## Y2FeC2 (C2/m)
r2SCAN+rVV10 results
near-Fermi-level density of states (DOS, window half-width ≈ 0.2 eV): 0.452 states/eV per atom
spin polarisation in the vicinity of the Fermi level: -34.65 %
highest spin magnetic moment among all atomic sites: 1.869 Bohr magnetons

## TiNiSi-type MnCoGe(010) surface, 5.6 Å slab
HSE06 results
computed band-gap energy: 0.00 eV

## Zr6FeBi2 (P31m), neutral Zr-on-Bi antisite, 27-atom cell, from the pure elements
HSE06 results
remark: doubtful: it includes the strain energy of another functional's geometry
formation energy E_f: 2.37 eV

## VRh3 (P63/mmc), neutral Rh-on-V antisite, 24-atom cell, V-rich
r2SCAN results
formation energy E_f: 2.35 eV